First-principles data

We ran r2SCAN+rVV10 on a top Al atom (originally bonded to 5 F) carrying 2 OH (the surface has 2 F fewer) on α-AlF<sub>3</sub>(01-12), five-coordinated site (1.92 nm² cell) and found that its Bader net atomic charge (NAC) of Al is 2.63 e, its total ligand charge by Bader partitioning is -1.69 e, its outward atomic displacement of Al is 0.01 Å, its bond length from the Al atom to its nearest bonded surface atom is 1.74 Å and its number of unbroken bonds between the Al atom and the surface is 3.